DFT results

Formula  Case  Theory  Remark  Result
pair of neutral K and Ni atoms in vacuum  lowest state found, impact parameter b = 0, vs. Ecm  scalar-relativistic LDA  not checked against measurements  minimum approach distance at an energy of 1000 eV 0.501 Å; minimum approach distance at an energy of 3000 eV 0.3343 Å
pair of neutral Fe and Pt atoms in vacuum  lowest state found, impact parameter b = 0, vs. Ecm  scalar-relativistic PBE0  not checked against measurements; lacks spin-orbit coupling, which matters here  minimum approach distance at an energy of 1 eV 1.733 Å; minimum approach distance at an energy of 3 eV 1.664 Å; minimum approach distance at an energy of 10 eV 1.517 Å; minimum approach distance at an energy of 30 eV 1.319 Å; minimum approach distance at an energy of 100 eV 1.074 Å
pair of neutral S and I atoms in vacuum  lowest state found, impact parameter b = 0, vs. Ecm  scalar-relativistic MP2  not checked against measurements  minimum approach distance at an energy of 1000 eV 0.584 Å
an isolated pair of neutral He and Cl atoms  lowest electronic state found, head-on collision, by centre-of-mass energy  scalar-relativistic ωB97M-V  not checked against measurements  minimum approach distance at an energy of 1000 eV 0.1831 Å; minimum approach distance at an energy of 3000 eV 0.0928 Å
pair of neutral Fe and As atoms in vacuum  lowest state found, impact parameter b = 0, vs. Ecm  scalar-relativistic LDA  not checked against measurements  minimum approach distance at an energy of 1 eV 1.600 Å; minimum approach distance at an energy of 3 eV 1.539 Å; minimum approach distance at an energy of 10 eV 1.408 Å; minimum approach distance at an energy of 30 eV 1.226 Å; minimum approach distance at an energy of 100 eV 0.992 Å; minimum approach distance at an energy of 300 eV 0.777 Å
an isolated pair of neutral Sc and Se atoms  lowest electronic state found, head-on collision, by centre-of-mass energy  scalar-relativistic CCSD(T)  not checked against measurements  minimum approach distance at an energy of 1 eV 1.762 Å; minimum approach distance at an energy of 3 eV 1.696 Å; minimum approach distance at an energy of 10 eV 1.547 Å; minimum approach distance at an energy of 30 eV 1.323 Å; minimum approach distance at an energy of 100 eV 1.037 Å; minimum approach distance at an energy of 300 eV 0.782 Å
pair of neutral Y and Sn atoms in vacuum  lowest state found, impact parameter b = 0, vs. Ecm  scalar-relativistic ωB97M-V  not checked against measurements  minimum approach distance at an energy of 1000 eV 0.696 Å; minimum approach distance at an energy of 3000 eV 0.490 Å
pair of neutral Xe and Tl atoms in vacuum  lowest state found, impact parameter b = 0, vs. Ecm  scalar-relativistic CCSD(T)  not checked against measurements  minimum approach distance at an energy of 300 eV 1.058 Å; minimum approach distance at an energy of 3000 eV 0.579 Å
pair of neutral Ga and Xe atoms in vacuum  lowest state found, impact parameter b = 0, vs. Ecm  scalar-relativistic PBE0  not checked against measurements  minimum approach distance at an energy of 1000 eV 0.656 Å; minimum approach distance at an energy of 3000 eV 0.4654 Å
pair of neutral Al and Sc atoms in vacuum  lowest state found, impact parameter b = 0, vs. Ecm  scalar-relativistic CCSD(T)  not checked against measurements  minimum approach distance at an energy of 1 eV 2.078 Å; minimum approach distance at an energy of 3 eV 1.846 Å; minimum approach distance at an energy of 10 eV 1.499 Å; minimum approach distance at an energy of 30 eV 1.218 Å; minimum approach distance at an energy of 100 eV 0.933 Å; minimum approach distance at an energy of 300 eV 0.647 Å
pair of neutral Ru and Ag atoms in vacuum  lowest state found, impact parameter b = 0, vs. Ecm  scalar-relativistic r²SCAN  not checked against measurements  minimum approach distance at an energy of 1 eV 1.998 Å; minimum approach distance at an energy of 3 eV 1.885 Å; minimum approach distance at an energy of 10 eV 1.682 Å; minimum approach distance at an energy of 30 eV 1.439 Å; minimum approach distance at an energy of 100 eV 1.163 Å; minimum approach distance at an energy of 300 eV 0.924 Å
an isolated pair of neutral Mg and S atoms  lowest electronic state found, head-on collision, by centre-of-mass energy  scalar-relativistic r²SCAN  not checked against measurements  minimum approach distance at an energy of 1 eV 1.664 Å; minimum approach distance at an energy of 3 eV 1.579 Å; minimum approach distance at an energy of 10 eV 1.397 Å; minimum approach distance at an energy of 30 eV 1.135 Å; minimum approach distance at an energy of 100 eV 0.824 Å; minimum approach distance at an energy of 300 eV 0.601 Å